DFT results

With PET-OMat-S+D3(BJ) (machine-learned potential), we obtain for a ThP2S6(100) slab (P42/m) (13.9 Å thick layer) a surface energy σ of 0.3 J/m².